DFT results

At the hybrid DFT (HSE06) level, Ba4HfSnO8 (Cmmm) (remark: doubtful: it includes the strain energy of another functional's geometry) shows a ΔE_mix vs. I4/mmm Ba2SnO4 and I4/mmm Ba2HfO4 of -4.719 meV per atom.